First-principles data

| crystal | system | functional | remark | result |
|---|---|---|---|---|
| a-InGaZnO (In:Ga:Zn = 1:3:2) | O atom (bonded to 2 In and 1 Ga; 3.81 Å from the defect) at an O vacancy (charge 0; the missing O was bonded to 3 In and 1 Ga; nearest metals Ga at 1.7 Å, In at 2.2 Å, In at 2.5 Å, In at 2.6 Å and Zn at 3.1 Å) | r2SCAN | such values missed their lab check; a learned potential made the glass | ¹⁷O quadrupolar coupling constant C_Q 4.58 MHz; quadrupolar asymmetry 0.28 |
| an isolated pair of neutral Cl and Zn atoms | lowest electronic state found, spin-unrestricted | scalar-relativistic r2SCAN | - | 2M_S at R = 0.2 Å 3; 2M_S at R = 0.25 Å 3; 2M_S at R = 0.3 Å 1; 2M_S at R = 0.35 Å 1; 2M_S at R = 0.4 Å 3; 2M_S at R = 0.45 Å 3 |